Calculated properties

electrode reaction [Cu(C$_{5}$H$_{10}$NO$_{2}$S)(H$_{2}$O)$_{3}$]⁺ + e⁻ ⇄ [Cu(C$_{5}$H$_{10}$NO$_{2}$S)(H$_{2}$O)$_{2}$] + H$_{2}$O (aqueous), ligand, in any protonation state: L-methioninate by PBE0-D3(BJ)/SMD//B3LYP-D4 with 12 explicit outer waters (remark: the method's mean absolute error on like measurements is 0.19 V) → standard potential E° vs. SHE 0.21 V
the aqueous half-reaction [Cu(NH3)3(H2O)3]³⁺ + e⁻ ⇌ [Cu(NH3)3(H2O)2]²⁺ + H2O by r2SCAN-D4/SMD//B3LYP-D4 with 12 explicit outer waters (remark: the method's mean absolute error on like measurements is 0.30 V) → standard potential E° vs. SHE 1.74 V
aqueous half-reaction [CeF2(H2O)7]²⁺ + e⁻ ⇌ [CeF2(H2O)6]⁺ + H2O by ωB97M-V/SMD//B3LYP-D4 with no outer waters and a literature proton hydration energy (remark: this method missed its lab check; the method's mean absolute error on like measurements is 0.49 V) → standard potential E° vs. SHE 1.83 V
electrode reaction [TeO$_{2}$F(OH)$_{3}$]²⁻ + 2H⁺ + 2e⁻ ⇄ [TeO$_{2}$F(OH)]²⁻ + 2H$_{2}$O (aqueous) by ωB97M-V/SMD//B3LYP-D4 with 12 explicit outer waters (remark: the method's mean absolute error on like measurements is 0.19 V) → standard potential E° vs. SHE 1.02 V